First-principles data

## c-In2O3, complex formed by a native O interstitial and Hf substituting for In, charge 0, spin 1/2, on the In site with 6 O at a mean 2.19 Å, about C1 symmetry, nucleus: In with 6 O at 2.12 to 2.27 Å, 2.58 Å from the atom with the most spin
PBEsol on HSE06 geometries results
remark: this charge is never the stable one; the isotropic part lacks core polarization
isotropic part of the ¹¹⁵In hyperfine interaction: -49.4 MHz
axial component of the ¹¹⁵In hyperfine tensor, (A∥ − a_iso)/2: 3.12 MHz

## zinc-blende InP (F-43m), In antisite on the P site, charge +1, spin 3/2, about Td symmetry, nucleus: In with 4 In at 2.84 to 2.85 Å, part of the defect and with the most spin
r²SCAN on HSE06 geometries results
remark: the isotropic part lacks core polarization; in a test radical the isotropic part was over 25% off the all-electron value
isotropic part of the ¹¹⁵In hyperfine interaction: -271 MHz
axial component of the ¹¹⁵In hyperfine tensor, (A∥ − a_iso)/2: 0.00 MHz